Calculated properties

1. Li$_{2}$CrO$_{2}$F (space group P$\bar{3}$m1, No. 164), Hg-for-Li substitution, 1 in 8: hybrid DFT (HSE06) (remark: not the ground state; doubtful) theoretical widest gap near the Fermi level 1.568 eV
2. TaW7 (space group Pm-3), Mn substituting for W (14-fold site), 3.57% Mn: DFT (r2SCAN) lattice constant a 5.066 Å, mean distance from the doped site to its 14 nearest neighbours 2.925 Å, change in volume per atom -0.854 %
3. potassium manganese telluride (K$_{6}$MnTe$_{4}$) (space group P6$_{3}$mc, No. 186), neutral Te vacancy (7-fold site), 44-atom cell, from the pure elements: DFT (r2SCAN) defect formation energy 4.29 eV
4. IrRh$_{2}$NiAl$_{4}$ intermetallic (space group R$\bar{3}$m, No. 166), neutral Ir vacancy, 32-atom cell, from the pure elements: vdW-DF-cx (remark: doubtful: it includes the strain energy of another functional's geometry) defect formation energy 1.69 eV